Formula  Symmetry  Case  Method  Remark  Result
hydroxylated wurtzite ZnO(0001) (5.6 bridging OH/nm²)  -  surface Zn atom (bonded to 3 O, and to N of the adsorbate; 1.4 Å below the adsorbate-free surface's top heavy atom) beside intact adsorbed pyridine, surface concentration Γ = 0.92 nm⁻²  r2SCAN on r2SCAN+rVV10 geometries  the slab has an unscreened polarization field; a bond of the surface opens  Bader charge on Zn in the ground state 1.27 e; Bader atomic charge q(Zn) in the core-hole final state, hole charge counted 1.85 e
zinc-blende ZnS  F-43m  Ti on Zn's site, charge +2, atom: Zn with 4 S at 2.30 to 2.46 Å, 3.9 Å from the defect  DFT-r2SCAN  -  ground-state Bader charge of Zn 0.94 e; change in Zn Bader charge relative to the perfect crystal 0.00 e